DFT results

GAM gives neutral Vac$_{\mathrm{V}}$ (site 1 of 4) in TiTa$_3$V$_8$ (P3m1, trigonal) (36-atom host supercell) a mean density of states in a window of roughly ±0.4 eV centred on E$_F$ of 1.374 states/eV per atom.

vdW-DF-C09 predicts that HfNb$_2$Ga$_2$ (P4/mbm, tetragonal) has a mean density of states in a window of roughly ±0.2 eV centred on E$_F$ of 0.654 states/eV per atom.

WC predicts that Cu4TeSeS2 (P1) (remark: doubtful: it includes the strain energy of another functional's geometry) has an E$_{mix}$ (ref. Cu$_2$TeS and Cu$_2$SeS, both Cmc21) of 0.285 meV per atom.

AM05 gives Ba$_5$O$_4$ (I4/m, tetragonal) an E$_{form}$ of -2.3 eV/atom.

optPBE-vdW gives the (001) facet of TaW$_2$Mo$_8$ (C2/m, monoclinic) (11.9 Å thick layer) a mean density of states in a window of roughly ±0.2 eV centred on E$_F$ of 0.687 states/eV per atom.

r2SCAN+D3(BJ) predicts that Co substituting for In in beta-InSe (P63/mmc) (1 in 16) has a total spin moment per cell of 2 Bohr magnetons and a maximum spin magnetic moment on a single atom of 2.169 Bohr magnetons.

DFT-r2SCAN predicts that CaInClBr$_2$ (Cmcm, orthorhombic) has a mean atomic volume of 31 Å^3/atom.

BEEF-vdW predicts that TaNbGe (Pnma) (remark: doubtful: it includes the strain energy of another functional's geometry) has an E$_{form}$ of -0.4 eV/atom.

PET-MAD-S 1.6 (machine-learned potential) gives Mg$_2$Cd$_2$HgSSe$_4$ (Pm, monoclinic) an E$_{form}$ of -1.0 eV/atom.

SevenNet-0+D3(BJ) (machine-learned potential) predicts that Cu$_2$ZnSiO$_4$ (C2/m, monoclinic) has a bulk elastic modulus of 165 GPa.

DFT-r2SCAN gives MgLi$_2$SiS$_4$ (I$\bar{4}$2m, tetragonal) a bulk elastic modulus of 47 GPa.

DFT-r2SCAN gives Cu substituting for Ga in alpha-Ga2O3 (R-3c) (1 in 16) a cell length a of 4.984 Å, a c-axis lattice parameter of 13.44 Å, a mean distance between the dopant and its 6 nearest neighbours of 2.001 Å and a ΔV$_{atom}$/V$_{atom}$ of -0.051 %.

DFT-PBEsol gives Al$_{\mathrm{Pd}}$ in Fr$_2$PdF$_4$ (P4/mmm, tetragonal) (sublattice concentration 1/4) a total spin moment per cell of 1 Bohr magnetons and a maximum spin magnetic moment on a single atom of 0.267 Bohr magnetons.

r2SCAN+rVV10 predicts that the (10-10) surface of YbNiAl (P-62m) (11.4 Å film) has a WF of 3.0 eV.

rev-vdW-DF2 predicts that neutral V$_{\mathrm{Se}}$ (site 1 of 2) in TiMoSeTe$_3$ (P3m1, trigonal) (36-atom host supercell) has a mean density of states in a window of roughly ±0.4 eV centred on E$_F$ of 0.650 states/eV per atom.

DFT-r2SCAN predicts that the (001) facet of Sr$_2$O$_5$I (C2, monoclinic) (16.9 Å thick layer) has a calculated E$_g$ of 0.0 eV.